compound	symmetry	functional	result
Al2CO	Pna2_1	DFT-r2SCAN	Al 3p orbital occupancy per atom 1.2; Al 3p-band center vs. VBM (occupied states) -5.47 eV; C 2p orbital occupancy per atom 4.0; C 2p-band center vs. VBM (occupied states) -1.65 eV; O 2p orbital occupancy per atom 5.1; O 2p-band center vs. VBM (occupied states) -5.89 eV
C10H8Br2HgN2S2	C2/c	r2SCAN+rVV10 shifted to the HSE06 gap	lowest photon energy with direct absorption coefficient α_dir ≥ 1 μm⁻¹ 4.25 eV; calculated onset–gap separation (E_onset − E_gap) 0.04 eV; lowest photon energy with direct absorption coefficient α_dir ≥ 10 μm⁻¹ 4.32 eV; absorption coefficient at 589 nm from direct transitions 0.00 per μm; ideal solar cell efficiency for a 0.5 μm thick absorber with direct absorption only 0.0 %